Calculated properties

formula	space group	system	method	E_surf [J/m2]
O5PSb (11-1) surface	C2/c	terminated by a half layer of Sb, with O beneath	DFT-r2SCAN	1.12